a SnCu2S3(010) slab (No. 9) (5.7 Å thin film) was studied in HSE06 hybrid DFT, where its CBM depth below vacuum equals 4.81 eV.

Within HSE06@PBE, a PbCa2O4(010) slab (No. 55) (9.7 Å thin film) is found to have a CBM depth below vacuum of 3.27 eV.

a RbCsSe(100) slab (No. 129) (5.7 Å thin film) was studied in DFT (PBEsol), where its CBM depth below vacuum equals 1.41 eV.

Within HSE06@PBE, the (0001) surface of alpha-quartz GeO2 (P3221) (9.5 Å film) is found to have a CBM depth below vacuum of 4.18 eV.

Within r2SCAN+D3(BJ), the (010) surface of In2GaAsP2 (Cc) (12.3 Å film) is found to have a CBM depth below vacuum of 4.01 eV.

An isolated sheet of ordered W0.5Mo0.5Se2 was studied in DFT (PBEsol), where its CBM depth below vacuum equals 3.69 eV.

Within DFT (PBE), a PbBaSSe(11-20) slab (No. 160) (9.0 Å thin film) is found to have a CBM depth below vacuum of 2.17 eV.

Within DFT-LDA, an ilmenite NaSbO3(11-20) slab (No. 148) (8.0 Å thin film) is found to have a CBM depth below vacuum of 5.27 eV.

a ZnCd2S2Se(11-20) slab (No. 156) (8.3 Å thin film) was studied in PBE0@PBE, where its CBM depth below vacuum equals 3.67 eV.

Within DFT (PBEsol), an isolated sheet of SrBa3F4I4 (remark: doubtful) is found to have a CBM depth below vacuum of 2.68 eV.

a Ge(111) slab (d_slab = 16.6 Å, hydrogen termination) was studied in HSE03, where its CBM depth below vacuum equals 3.95 eV.

a Ge2SiC3(010) slab (No. 8) (9.6 Å thin film) was studied in SCAN, where its CBM depth below vacuum equals 4.58 eV.

In experiments on BN (cubic, F-43m), the electron affinity is -0.3 eV. a wurtzite BN(11-20) slab (5.1 Å thin film) was studied in DFT-LDA, where its CBM depth below vacuum equals 3.09 eV.

The (001) surface of OsSe2 (Pa-3) (11.9 Å film) was studied in DFT (PBEsol), where its CBM depth below vacuum equals 4.70 eV.

a HgCd2SeTe2(11-20) slab (No. 156) (4.5 Å thin film) was studied in DFT (PBEsol), where its CBM depth below vacuum equals 3.75 eV.

Within DFT (PBE), an isolated sheet of Ge4H (Br-terminated in place of the outermost H) is found to have a CBM depth below vacuum of 5.17 eV.

an AlGaIn2Sb4(010) slab (No. 8) (11.4 Å thin film) was studied in DFT (PBE), where its CBM depth below vacuum equals 4.03 eV.

Within DFT (PBE), an isolated sheet of GaInSTe (remark: doubtful) is found to have a CBM depth below vacuum of 4.46 eV.

Measurements on CdF2 (fluorite, Fm-3m) find an electron affinity of 4 eV (single crystal, photoemission yield). a fluorite CdF2(110) slab (7.5 Å thin film) was studied in HSE06@PBE, where its CBM depth below vacuum equals 3.84 eV.

Measurements on PbTe (Fm-3m) find an electron affinity of 4.6 eV. Within DFT (PBE), the (001) surface of rock-salt PbTe (Fm-3m) (13.1 Å film) is found to have a CBM depth below vacuum of 3.53 eV.

In experiments on InP (cubic, F-43m), the electron affinity is 4.38 eV. a wurtzite InP(11-20) slab (No. 186) (8.4 Å thin film) was studied in DFT (PBE), where its CBM depth below vacuum equals 3.98 eV.

Within r2SCAN+D3(BJ)-ATM, a (010)-oriented film of ZnHg2Te3 (≈13-Å-thick layer, film plane {110} in the underlying cubic frame) is found to have a CBM depth below vacuum of 4.09 eV.

Within DFT (PBE), an isolated sheet of Ga2In2Se3Te (remark: doubtful) is found to have a CBM depth below vacuum of 3.87 eV.

Experiment gives SiO2 (amorphous) an electron affinity of 0.9 eV (298 K). Within DFT (PBE), the (010) surface of SiO2 (Pna21) (14.1 Å film) is found to have a CBM depth below vacuum of 4.18 eV.